Task: estimate the r2SCAN result for the metal atom (of those within 4 Å) whose 1s level changes most at interstitial H (charge +1) in amorphous In-Ga-O with In:Ga = 1:1 (remark: such values missed their lab check, which had only other elements; a learned potential made the glass; some sites include a lasting rearrangement of the glass).
Answer: average absolute ¹¹⁵In quadrupole coupling constant C_Q over 19 sites occupied by In 217 MHz, min. absolute ¹¹⁵In QCC (C_Q, 19 In sites) 68 MHz, ¹¹⁵In nuclear quadrupole coupling constant C_Q (absolute value, maximum over 19 indium sites) 342 MHz, 1σ scatter of absolute ¹¹⁵In C_Q values over 19 sites occupied by In 76 MHz, mean abs(C_Q) of ¹¹⁵In bonded to 5 O (13 sites) 230 MHz and mean abs(C_Q) of ¹¹⁵In bonded to 6 O (5 sites) 168 MHz

Q: What does binary-encounter-Bethe (BEB) theory on G0W0 levels//ωB97X-D3(BJ) give for gaseous Zn(dmp)2 (name: bis(3-dimethylaminopropyl)zinc) (remark: not checked against measurements)?
A: The total electron impact ionisation cross-section at 8 eV is 0.0946 Å², the total electron impact ionisation cross-section at 10 eV is 0.970 Å², the total electron impact ionisation cross-section at 12 eV is 2.33 Å², the total electron impact ionisation cross-section at 15 eV is 6.03 Å², the total electron impact ionisation cross-section at 20 eV is 13.6 Å² and the total electron impact ionisation cross-section at 30 eV is 25.0 Å².

Task: estimate the ωB97M-V with measured sublimation enthalpies result for the reaction CoH(PF3)4(g) + (CH3)3CNH2(g) → Co(s) + 4 PF3(g) + 1/4 C2H4(g) + HCN(g) + 5/2 CH4(g) (remark: this method missed its lab check).
Answer: reaction enthalpy ΔH at T = 298 K 1.73 eV

Task: estimate the optB88-vdW on rev-vdW-DF2 geometries result for an ordered monolayer of the phosphonic acid C18H39O3P (R-PO(OH)2 → RPO3* + H2, R = octadecyl) on bare Ta(110) surface (remark: not checked against measurements; a small difference, which magnifies errors).
Answer: ΔE_rxn per additional molecule for a coverage change from 3.72 to 4.35 nm⁻² (exothermic if negative) -4.4 eV and ΔE_rxn per additional molecule for a coverage change from 4.35 to 5.21 nm⁻² (exothermic if negative) -4.6 eV